DFT results

Ni2BeSi (P21) by r²SCAN → magnetization M 0.0 μB/atom
Cr3SiTe3 (P63/m) by r²SCAN → bulk modulus K 44 GPa
monoclinic hafnium tin nitride Hf4Sn2N3 (C2/m) by r²SCAN → computed band gap Eg 0.0 eV
K2BiNbO6 (R3) by r²SCAN → ρ 4.87 g/cm^3, ΔE vs. competing phases 55 meV per atom, cohesive energy (E_coh) 4.72 eV atom⁻¹
orthorhombic calcium cobalt silicide CaCo2Si2 (Pnma) by r²SCAN → shear modulus 26 GPa, tensile modulus 72 GPa
KZnAs (P4/nmm) by G0W0@r²SCAN (with r²SCAN's spin-orbit coupling added) → computed direct QP gap (G₀W₀+SOC) 1.01 eV, computed difference between the direct and fundamental band gaps (G0W0+SOC) 0.04 eV
tetragonal ordered W0.8Mo0.2 (215) surface (I4/mmm) by r²SCAN → surface formation energy 3.6 J m⁻²
triclinic Bi11PtTa3MoO28 (001) surface (P1) by r²SCAN → surface formation energy 0.6 J m⁻²
LiAlC (P63mc), (10-10) surface by r²SCAN (remark: may be polar) → surface formation energy 1.9 J m⁻²
monoclinic ordered LiSn0.5Ge0.5S2 (Cm) by HSE06 with spin-orbit coupling → computed band gap Eg 2.7 eV
monoclinic Ag23InBAs7S32 (Cm) by r²SCANh → computed band gap Eg 1.1 eV
triclinic calcium lutetium hafnium telluride Ca2Lu6Hf2Te15 (P-1) by r²SCAN → shear modulus 16 GPa, tensile modulus 39 GPa